DFT results

Within r2SCAN+rVV10, wurtzite Al0.67Sc0.33N with O on 6.25% of the anion sites and compensating vacancies on 2.08% of the cation sites (stress-free, one quasi-random Al31Sc16N45O3 cell, uniform polarization reversal through the layered hexagonal structure) (remark: this method missed its lab check; real films switch at far lower fields) is found to have an intrinsic coercive field from the path's steepest slope (forward) of 13.2 MV/cm and an intrinsic coercive field from the path's steepest slope (backward) of 12.9 MV/cm.
Within r²SCAN, wurtzite Al0.75Sc0.25N with Y on 16.7% of the cation sites (stress-free, one quasi-random Al28Sc12Y8N48 cell, uniform polarization reversal through the layered hexagonal structure) (remark: the same calculation in r2SCAN+rVV10 missed its lab check; real films switch at far lower fields) is found to have an intrinsic coercive field from the path's steepest slope (forward) of 15.4 MV/cm and an intrinsic coercive field from the path's steepest slope (backward) of 16.7 MV/cm.
ZrO2 (polar orthorhombic, No. 29) doped with Gd on 6.25% of cation sites and F on 3.12% of anion sites (stress-free, single Zr30Gd2O62F2 special quasirandom structure, collective polarization reversal through the nonpolar tetragonal intermediate) was studied in PBEsol (remark: the same calculation in r2SCAN+rVV10 missed its lab check; real films switch at far lower fields), where its intrinsic coercive field from the path's steepest slope (forward) equals 8.9 MV/cm and its intrinsic coercive field from the path's steepest slope (backward) equals 8.8 MV/cm.
Within r²SCAN, wurtzite AlN alloyed with Hf at 4.17% of the metal sites and C at 4.17% of the non-metal sites (zero pressure, single Al46Hf2C2N46 SQS realization, uniform (no nucleation or domain walls) switching through the layered hexagonal structure) (remark: the same calculation in r2SCAN+rVV10 missed its lab check; real films switch at far lower fields) is found to have an intrinsic coercive field from the path's steepest slope (forward) of 29.0 MV/cm and an intrinsic coercive field from the path's steepest slope (backward) of 28.0 MV/cm.
polar orthorhombic (Pca21) HfO2 with Sr on 3.12% of the cation sites and compensating vacancies on 1.56% of the O sites ((111) film at -3% biaxial strain, one quasi-random Hf31SrO63 cell, uniform polarization reversal with the polar and spacer layers swapping roles) was studied in LDA (remark: the same calculation in r2SCAN+rVV10 missed its lab check; real films switch at far lower fields), where its intrinsic coercive field from the path's steepest slope (forward) equals 10.8 MV/cm and its intrinsic coercive field from the path's steepest slope (backward) equals 10.4 MV/cm.
Within r²SCAN, polar Pca2₁ orthorhombic Hf0.5Zr0.5O2 ((001) thin film, in-plane biaxial strain +1%, one Hf16Zr16O64 quasirandom supercell, homogeneous ferroelectric switching with the path passing through the tetragonal polymorph) (remark: the same calculation in r2SCAN+rVV10 missed its lab check; real films switch at far lower fields) is found to have an intrinsic coercive field from the path's steepest slope (forward) of 10.5 MV/cm and an intrinsic coercive field from the path's steepest slope (backward) of 10.5 MV/cm.
Within r2SCAN+rVV10, wurtzite GaN:Mg (6.25% of cation sites) with compensating N vacancies (2.08% of N sites) (zero pressure, single Ga45Mg3N47 SQS realization, uniform (no nucleation or domain walls) switching through the layered hexagonal structure) (remark: this method missed its lab check; real films switch at far lower fields) is found to have an intrinsic coercive field from the path's steepest slope (forward) of 41.1 MV/cm and an intrinsic coercive field from the path's steepest slope (backward) of 42.4 MV/cm.
Within r2SCAN+rVV10, Pca2_1 HfO2:(Y,Ce) with 6.25% Y and 3.12% Ce on the cation sublattice and 1.56% charge-compensating V_O on the O sublattice (mechanically free, single SQS configuration Hf29Y2CeO63, uniform polarization flip, spacer layers turn polar and polar layers turn into spacers) (remark: this method missed its lab check; another path to the same state is lower; real films switch at far lower fields) is found to have an intrinsic coercive field from the path's steepest slope (forward) of 16.8 MV/cm and an intrinsic coercive field from the path's steepest slope (backward) of 13.2 MV/cm.
polar orthorhombic (Pca21) Hf0.5Zr0.5O2 with S on 3.12% of the anion sites (mechanically free, single SQS configuration Hf16Zr16O62S2, uniform polarization flip, spacer layers turn polar and polar layers turn into spacers) was studied in r²SCAN (remark: the same calculation in r2SCAN+rVV10 missed its lab check; real films switch at far lower fields), where its intrinsic coercive field from the path's steepest slope (forward) equals 12.6 MV/cm and its intrinsic coercive field from the path's steepest slope (backward) equals 15.3 MV/cm.
Pca2_1 HfO2:(Al,Si) with 6.25% Al and 3.12% Si on the cation sublattice and 1.56% charge-compensating V_O on the O sublattice (stress-free, single Hf29Al2SiO63 special quasirandom structure, collective polarization reversal through the nonpolar tetragonal intermediate) was studied in r²SCAN (remark: the same calculation in r2SCAN+rVV10 missed its lab check; the tetragonal structure is distorted; real films switch at far lower fields), where its intrinsic coercive field from the path's steepest slope (forward) equals 17.0 MV/cm and its intrinsic coercive field from the path's steepest slope (backward) equals 7.6 MV/cm.
Within PBEsol, polar Pca2₁ ZrO2 with cation-site fractions of 12.5% Sc and 12.5% Nb (zero pressure, single Zr24Sc4Nb4O64 SQS realization, uniform (no nucleation or domain walls) switching via Pbcm with through-plane O displacement past the cations) (remark: the same calculation in r2SCAN+rVV10 missed its lab check; real films switch at far lower fields) is found to have an intrinsic coercive field from the path's steepest slope (forward) of 15.0 MV/cm and an intrinsic coercive field from the path's steepest slope (backward) of 14.3 MV/cm.
polar orthorhombic (Pca21) Hf0.5Zr0.5O2 with Nb on 6.25% of the cation sites and N on 3.12% of the anion sites (stress-free, one quasi-random Hf15Zr15Nb2O62N2 cell, uniform polarization reversal with the polar and spacer layers swapping roles) was studied in r²SCAN (remark: the same calculation in r2SCAN+rVV10 missed its lab check; another path to the same state is lower; real films switch at far lower fields), where its intrinsic coercive field from the path's steepest slope (forward) equals 12.0 MV/cm and its intrinsic coercive field from the path's steepest slope (backward) equals 11.3 MV/cm.
Within PBEsol, Pca2_1 HfO2:(La,Y) with 6.25% La and 6.25% Y on the cation sublattice and 3.12% charge-compensating V_O on the O sublattice (stress-free, single Hf28La2Y2O62 special quasirandom structure, collective polarization reversal through the nonpolar tetragonal intermediate) (remark: the same calculation in r2SCAN+rVV10 missed its lab check; includes an atom's hop to another site; the tetragonal structure is distorted; real films switch at far lower fields) is found to have an intrinsic coercive field from the path's steepest slope (forward) of 9.2 MV/cm and an intrinsic coercive field from the path's steepest slope (backward) of 12.8 MV/cm.
Pca2₁ ZrO2 with 6.25% In on cation sites, compensated by vacancies on 1.56% of O sites (zero pressure, single Zr30In2O63 SQS realization, uniform (no nucleation or domain walls) switching via Pbcm with through-plane O displacement past the cations) was studied in r²SCAN (remark: the same calculation in r2SCAN+rVV10 missed its lab check; real films switch at far lower fields), where its intrinsic coercive field from the path's steepest slope (forward) equals 17.2 MV/cm and its intrinsic coercive field from the path's steepest slope (backward) equals 15.2 MV/cm.
Within PBEsol, Pca2₁ ZrO2 with 6.25% Al on cation sites, compensated by vacancies on 1.56% of O sites (-2% biaxially strained (001) film, disorder represented by a single Zr30Al2O63 SQS, concerted polarization flip via Pbcm as the oxygens pass between cations from one side of their plane to the other) (remark: the same calculation in r2SCAN+rVV10 missed its lab check; real films switch at far lower fields) is found to have an intrinsic coercive field from the path's steepest slope (forward) of 15.2 MV/cm and an intrinsic coercive field from the path's steepest slope (backward) of 11.9 MV/cm.
Within LDA, Pca2₁ Hf0.5Zr0.5O2 with 6.25% Y on cation sites, compensated by vacancies on 1.56% of O sites (+1% biaxially strained (111) film, disorder represented by a single Hf15Zr15Y2O63 SQS, concerted polarization flip via Pbcm as the oxygens pass between cations from one side of their plane to the other) (remark: the same calculation in r2SCAN+rVV10 missed its lab check; real films switch at far lower fields) is found to have an intrinsic coercive field from the path's steepest slope (forward) of 19.6 MV/cm and an intrinsic coercive field from the path's steepest slope (backward) of 18.3 MV/cm.
Within r2SCAN+rVV10, Pca2₁ ZrO2 with 18.8% Ce on the cation sites (stress-free, single Zr26Ce6O64 special quasirandom structure, collective polarization reversal through the nonpolar tetragonal intermediate) (remark: this method missed its lab check; real films switch at far lower fields) is found to have an intrinsic coercive field from the path's steepest slope (forward) of 4.9 MV/cm and an intrinsic coercive field from the path's steepest slope (backward) of 5.0 MV/cm.
Within r²SCAN, polar Pca2₁ ZrO2 with cation-site fractions of 6.25% In and 6.25% Ta (stress-free, single Zr28In2Ta2O64 special quasirandom structure, collective polarization reversal through the nonpolar tetragonal intermediate) (remark: the same calculation in r2SCAN+rVV10 missed its lab check; real films switch at far lower fields) is found to have an intrinsic coercive field from the path's steepest slope (forward) of 8.8 MV/cm and an intrinsic coercive field from the path's steepest slope (backward) of 10.6 MV/cm.
Pca2₁ Hf0.5Zr0.5O2 with 6.25% Ce on the cation sites (uniform switching with polar-spacer interchange, (001) film, ε_biax = -1%, one quasirandom Hf15Zr15Ce2O64 cell) was studied in r2SCAN+rVV10 (remark: this method missed its lab check; real films switch at far lower fields), where its intrinsic coercive field from the path's steepest slope (forward) equals 12.8 MV/cm and its intrinsic coercive field from the path's steepest slope (backward) equals 12.7 MV/cm.
Within LDA, Pca2₁ ZrO2 with 6.25% Ce on the cation sites (stress-free, single Zr30Ce2O64 special quasirandom structure, collective polarization reversal through the nonpolar tetragonal intermediate) (remark: the same calculation in r2SCAN+rVV10 missed its lab check; real films switch at far lower fields) is found to have an intrinsic coercive field from the path's steepest slope (forward) of 8.4 MV/cm and an intrinsic coercive field from the path's steepest slope (backward) of 8.0 MV/cm.
polar orthorhombic (Pca21) HfO2 with V on 3.12% of the cation sites and N on 1.56% of the anion sites (stress-free, one quasi-random Hf31VO63N cell, uniform polarization reversal with oxygen crossing the cation planes, through Pbcm) was studied in r²SCAN (remark: the same calculation in r2SCAN+rVV10 missed its lab check; real films switch at far lower fields), where its intrinsic coercive field from the path's steepest slope (forward) equals 17.2 MV/cm and its intrinsic coercive field from the path's steepest slope (backward) equals 17.2 MV/cm.
Pca2₁ HfO2 with 6.25% Yb on cation sites, compensated by vacancies on 1.56% of O sites (zero pressure, single Hf30Yb2O63 SQS realization, uniform (no nucleation or domain walls) switching via Pbcm with through-plane O displacement past the cations) was studied in r2SCAN+rVV10 (remark: this method missed its lab check; real films switch at far lower fields), where its intrinsic coercive field from the path's steepest slope (forward) equals 18.9 MV/cm and its intrinsic coercive field from the path's steepest slope (backward) equals 17.8 MV/cm.
Within r²SCAN, Pca2₁ ZrO2 with 6.25% Dy on cation sites, compensated by vacancies on 1.56% of O sites (stress-free, single Zr30Dy2O63 special quasirandom structure, collective polarization reversal through the nonpolar tetragonal intermediate) (remark: the same calculation in r2SCAN+rVV10 missed its lab check; real films switch at far lower fields) is found to have an intrinsic coercive field from the path's steepest slope (forward) of 7.4 MV/cm and an intrinsic coercive field from the path's steepest slope (backward) of 5.5 MV/cm.
Pca2_1 HfO2:(Gd,Ce) with 6.25% Gd and 3.12% Ce on the cation sublattice and 1.56% charge-compensating V_O on the O sublattice (zero pressure, single Hf29Gd2CeO63 SQS realization, uniform (no nucleation or domain walls) switching via Pbcm with through-plane O displacement past the cations) was studied in LDA (remark: the same calculation in r2SCAN+rVV10 missed its lab check; real films switch at far lower fields), where its intrinsic coercive field from the path's steepest slope (forward) equals 17.1 MV/cm and its intrinsic coercive field from the path's steepest slope (backward) equals 20.3 MV/cm.
B-substituted wurtzite GaN (4.17% cation-site substitution) (uniform switching path through layered-hexagonal, (0001) film, ε_biax = +1%, one quasirandom Ga46B2N48 cell) was studied in LDA (remark: the same calculation in r2SCAN+rVV10 missed its lab check; real films switch at far lower fields), where its intrinsic coercive field from the path's steepest slope (forward) equals 41.6 MV/cm and its intrinsic coercive field from the path's steepest slope (backward) equals 41.6 MV/cm.
Within r2SCAN+rVV10, Pca2₁ Hf0.5Zr0.5O2 with 3.12% Ba on cation sites, compensated by vacancies on 1.56% of O sites (stress-free, single Zr16Hf15BaO63 special quasirandom structure, collective polarization reversal through the nonpolar tetragonal intermediate) (remark: this method missed its lab check; real films switch at far lower fields) is found to have an intrinsic coercive field from the path's steepest slope (forward) of 12.2 MV/cm and an intrinsic coercive field from the path's steepest slope (backward) of 5.3 MV/cm.
Pca2₁ HfO2 with 3.12% Ti on the cation sites (mechanically free, single SQS configuration Hf31TiO64, uniform polarization flip, spacer layers turn polar and polar layers turn into spacers) was studied in LDA (remark: the same calculation in r2SCAN+rVV10 missed its lab check; real films switch at far lower fields), where its intrinsic coercive field from the path's steepest slope (forward) equals 20.8 MV/cm and its intrinsic coercive field from the path's steepest slope (backward) equals 20.8 MV/cm.
Within r²SCAN, wurtzite Ga0.75Sc0.25N with Gd on 16.7% of the cation sites (stress-free, one quasi-random Ga28Sc12Gd8N48 cell, uniform polarization reversal through the layered hexagonal structure) (remark: the same calculation in r2SCAN+rVV10 missed its lab check; real films switch at far lower fields) is found to have an intrinsic coercive field from the path's steepest slope (forward) of 17.8 MV/cm and an intrinsic coercive field from the path's steepest slope (backward) of 19.1 MV/cm.
polar orthorhombic (Pca21) Hf0.5Zr0.5O2 with In on 12.5% of the cation sites and Ta on 12.5% of the cation sites (stress-free, one quasi-random Hf12Zr12In4Ta4O64 cell, uniform polarization reversal through the tetragonal structure) was studied in PBEsol (remark: the same calculation in r2SCAN+rVV10 missed its lab check; real films switch at far lower fields), where its intrinsic coercive field from the path's steepest slope (forward) equals 12.7 MV/cm and its intrinsic coercive field from the path's steepest slope (backward) equals 12.2 MV/cm.
ZrO2 (polar orthorhombic, No. 29) doped with Ga on 12.5% of cation sites and F on 6.25% of anion sites (zero pressure, single Zr28Ga4O60F4 SQS realization, uniform (no nucleation or domain walls) switching via Pbcm with through-plane O displacement past the cations) was studied in r²SCAN (remark: the same calculation in r2SCAN+rVV10 missed its lab check; real films switch at far lower fields), where its intrinsic coercive field from the path's steepest slope (forward) equals 12.5 MV/cm and its intrinsic coercive field from the path's steepest slope (backward) equals 13.2 MV/cm.
Within r²SCAN, HfO2 (polar orthorhombic, No. 29) doped with Ta on 6.25% of cation sites and N on 3.12% of anion sites (stress-free, single Hf30Ta2O62N2 special quasirandom structure, collective polarization reversal through the nonpolar tetragonal intermediate) (remark: the same calculation in r2SCAN+rVV10 missed its lab check; the tetragonal structure is distorted; real films switch at far lower fields) is found to have an intrinsic coercive field from the path's steepest slope (forward) of 15.7 MV/cm and an intrinsic coercive field from the path's steepest slope (backward) of 20.1 MV/cm.
Y-doped polar orthorhombic (Pca2_1) HfO2 with Y on 6.25% of cation sites, compensating vacancies on 1.56% and uncompensated vacancies on 1.56% of the O sites (stress-free, single Hf30Y2O62 special quasirandom structure, collective polarization reversal through the nonpolar tetragonal intermediate) was studied in r2SCAN+rVV10 (remark: this method missed its lab check; real films switch at far lower fields), where its intrinsic coercive field from the path's steepest slope (forward) equals 14.9 MV/cm and its intrinsic coercive field from the path's steepest slope (backward) equals 12.9 MV/cm.